Computed values

According to LDA, cubic PbTiO3 in Pm-3m (started as Pmmm) (remark: doubtful: it includes the strain energy of another functional's geometry) has an energy relative to the Pm3̄m phase of 0.04 meV atom⁻¹.